| Formula | Case | Theory | Remark | Result |
|---|---|---|---|---|
| aqueous cleavage of the Si-Si bond of Si(BH3⁻)(SiH3)(OH)-SiH3 (a cluster model of silicon with boron) by F⁻ | with 3 extra water molecules treated explicitly, 1 mol L⁻¹ etchant, direct pathway involving no adduct | ωB97M-V/SMD//B3LYP-D4 | this method missed its lab check; continuum solvation is poor at so high a charge | gas-phase electronic component of the free-energy barrier at 25 °C 199.8 kJ/mol; continuum solvation contribution to ΔG‡ at 25 °C -181.3 kJ/mol; vibrational zero-point term in the activation Gibbs energy at T = 25 °C 5.3 kJ/mol; thermal enthalpy component of the free energy barrier at 25 °C 0.0 kJ/mol; ΔG‡ − ΔH‡ at 25 °C (entropic term, −TΔS‡) 54.6 kJ/mol |
| interstitial C at the coincidence interface of B20 CoSi(001) with bcc Ta(110) | areal solute density 1/1.15 nm⁻², commensurate 6:15 surface cells, θ = 1°, ε(Ta) = 2.7%, -3.2% | r2SCAN | not checked against measurements; an idealized interface, with no sites tried inside the Ta; the host has moments that may be an artifact; the interface was relaxed in a higher electronic state | ΔE<sub>seg</sub> for the preferred segregation site, vs an interstitial site in bulk CoSi (<0 = bound) -5.17 eV |